First-principles data

DFT-PBEsol predicts that CaLaSn4 (space group F-43m) (remark: doubtful) has a N(E) within ~0.2 eV of EF of 0.746 states/eV per atom.